ωB97M-V//r2SCAN+rVV10 gives aniline adsorbed on hydroxylated hexagonal La2O3(0001), with 10.0 OH per nm² (coverage 0.83 per nm², intact) (remark: not checked against measurements; one of several forms of this termination; the surface is metastable, as it has a lower form; a bond of the surface opens) an E_ads (negative for stable adsorption) of -1.11 eV. HSE06-D3//r2SCAN+rVV10 gives 1,3-diisopropyltriazene adsorbed on α-cristobalite SiO2(101) with 4.9 single silanols per nm² (non-dissociative adsorption, θ = 0.61 nm⁻²) (remark: the same calculation in r2SCAN+rVV10 missed its lab check) an E_ads (negative for stable adsorption) of -1.08 eV. RPBE-D3//r2SCAN+rVV10 predicts that SiCl₄ on clean amorphous HfO₂ (non-dissociative adsorption, θ = 0.84 nm⁻²) (remark: not checked against measurements; one small patch, and a learned potential made the glass; at best metastable, as a reacted form is lower in r2SCAN+rVV10) has an E_ads (negative for stable adsorption) of -0.96 eV. ωB97M-V//r2SCAN+rVV10 predicts that H2O adsorbed on bare Si(100), with buckled dimers (p(2×2)) (coverage 0.85 per nm², intact) (remark: the same calculation in r2SCAN+rVV10 missed its lab check) has an E_ads (negative for stable adsorption) of -1.00 eV. RPA@PBEsol//r2SCAN+rVV10 predicts that HF on fluorinated anatase TiO₂(101) (5.2 terminal and 5.2 bridging F per nm²) (non-dissociative adsorption, θ = 0.86 nm⁻²) (remark: not checked against measurements) has an E_ads (negative for stable adsorption) of -0.16 eV. RPBE//rev-vdW-DF2 predicts that MoOCl₂ on Mo(321) (remark: the same calculation in rev-vdW-DF2 missed its lab check; some starts fell apart, so it may be short-lived) has an adsorption energy (negative values indicate binding) of -4.43 eV and a ΔE_form (ref. Mo(s), HCl(g), H₂O(g), H₂(g)) of -3.85 eV. rev-vdW-DF2 gives CH₃ on the Si-terminated (111) surface of CoSi₂ (remark: this method missed its lab check) an adsorption energy (negative values indicate binding) of -2.35 eV and a formation energy relative to CH₄(g) and H₂(g) of 0.11 eV. rev-vdW-DF2 gives the cyclo[CH₂CH₂CH₂CH₂CH₂] surface species on ruthenium (0001) (remark: this method missed its lab check) an adsorption energy (negative values indicate binding) of -0.62 eV and a formation energy relative to CH₄(g) and H₂(g) of 2.83 eV.